We ran r2SCAN on ZnBe3Te4 in #121 and found that its B0 is 57 GPa.